Within mBEEF, the point defect V_Se⁰ (site 1 of 2) in ordered PbS₀.₄Se₀.₆ (space group Immm) (30-atom supercell, elemental reference states) (remark: doubtful: it includes the strain energy of another functional's geometry) is found to have a formation energy E_f of 2.30 eV. The point defect Nb_Hf in CaY₂HfP₄ (space group P2/m) (substitution level 1/4) was studied in DFT (PBEsol), where its energy of substitution equals 1.45 eV. the (112̄0) Ba₂PdSe surface (space group R3̄m) (4.6-Å-thick slab) was studied in DFT (r2SCAN), where its EA equals 1.94 eV. Within hybrid DFT (HSE06), the (0 1 0) LaPTe surface (space group Pnma) (8.0-Å-thick slab) is found to have a theoretical smallest direct gap of 0.522 eV.